First-principles data

## 180° DW parallel to (11-20) in R3c LiNbO3, the Y wall, at -1% biaxial strain across the polar axis
r2SCAN+rVV10 results
remark: not checked against measurements
calculated band-gap energy (of a single domain, on the supercell's k-mesh): 4.02 eV
calculated band-gap energy (with the walls, on the supercell's k-mesh): 3.55 eV
valence band maximum referenced to the monodomain VBM: 0.08 eV
E_c − E_c(single domain): -0.39 eV

## single-layer α-In2Se3-structured Al2Se2Te with atomic planes Se/Al/Te/Al/Se from the bottom up, relaxed from a polar start, fourfold metal below and sixfold above
PBEsol with spin-orbit coupling results
remark: not checked against measurements; another form is lower than the polar one
calculated band-gap energy: 0.20 eV